DFT results

a-InGaZnO4, O atom (bonded to 2 Ga and 2 Zn; 3.72 Å from the defect) at interstitial H (charge -1; as H on metal; nearest metals In at 1.9 Å, Ga at 2.0 Å, Zn at 2.6 Å, Ga at 3.1 Å and Zn at 3.4 Å); HSE06 on r2SCAN geometries (remark: such values missed their lab check; a learned potential made the glass; usually not the lowest form at this charge); quadrupole coupling C_Q of ¹⁷O -2.88 MHz